DFT results

Crystal, Symmetry, System, Theory, Formation energy [eV/atom], observed
Hf4Os2Ir5Ge6, I4/mmm, -, DFT (r2SCAN), -0.69, -
ReOF5, "P-1, #2", -, r2SCAN+rVV10, -2.27, -
MgLiCl3, "C2/m, #12", -, r2SCAN0, -2.15, -
Ag5H2F12, "P2_1/c, #14", -, DFT (r2SCAN), -1.38, -
Cr2FeSr5O8, "Pmmm, #47", -, r2SCAN+U, -2.62, -
Ru2CeB2C, "I4/mmm, #139", spin-paired calculation, DFT (r2SCAN), -0.40, -
OsTiPbNaO6, "F-43m, #216", -, r2SCAN+rVV10, -2.01, -
CrMnO5, "C2/c, #15", -, r2SCAN+U, -1.55, -
GdCoC, P42/mmc, -, DFT (r2SCAN), -0.29, -
Mn2O3, "C2/c, #15", -, r2SCAN+U, -1.98, "Mn2O3 (cubic, Ia-3): formation enthalpy -959 kJ/mol"
K2WO3S, C2/m, -, hybrid DFT (HSE06), -1.92, -
NaH2BCO5, "P-1, #2", -, r2SCAN+rVV10, -1.75, -
RuGd2C2Br, "Amm2, #38", -, r2SCAN+rVV10, -0.71, -
TcLi2Br6, "P312, #149", -, r2SCAN+rVV10, -1.07, -
CrAs2O7, "P-1, #2", -, DFT (r2SCAN), -1.49, -
AuLi4Cl5, "P-31m, #162", -, r2SCANh, -1.73, -